{"compound": "orthorhombic-I hafnium(IV) oxide (001)", "space_group": "Pbca", "system": "15.1 Å thick film", "method": "DFT-HSE06", "calculated smallest direct gap [eV]": 4.962, "experimental value": "bulk HfO2 (phase not stated): smallest direct gap 5.9 eV"}
{"compound": "ScInN2 (11-20)", "space_group": "P3m1", "system": "3.6 Å thick film", "method": "r2SCAN+D3(BJ)-ATM", "calculated smallest direct gap [eV]": 1.953}
{"compound": "Rb3BrI2 (110)", "space_group": "P4/mmm", "system": "6.0 Å thick film", "method": "DFT-PBEsol", "calculated smallest direct gap [eV]": 3.425}
{"compound": "Mg5Zn2O7 (100)", "space_group": "C2/m", "system": "9.4 Å thick film", "method": "HSE06@PBE", "calculated smallest direct gap [eV]": 4.480}
{"compound": "tin(IV) oxide (0001)", "space_group": "P3_121", "system": "10.4 Å thick film", "method": "DFT-HSE06", "calculated smallest direct gap [eV]": 3.318, "experimental value": "bulk SnO2 (tetragonal, P42/mnm): band gap 3.6 eV"}
{"compound": "2H-stannic sulfide", "space_group": "P-3m1", "method": "PBE+D3(BJ)", "calculated smallest direct gap [eV]": 1.737, "experimental value": "smallest direct gap 2.88 eV (CdI2 type (C6), direct transition, optical absorption)"}
{"compound": "GaAl5N6", "system": "(10-10) film, about 9 Å thick ({11-20} on the underlying hexagonal axes), with Sc for the outermost Al", "method": "DFT-HSE06", "calculated smallest direct gap [eV]": 2.923}
{"compound": "MgPb3I8", "space_group": "P2/m", "system": "two-dimensional crystal, 2-layer-thick film", "method": "HSE06@PBE", "calculated smallest direct gap [eV]": 3.221}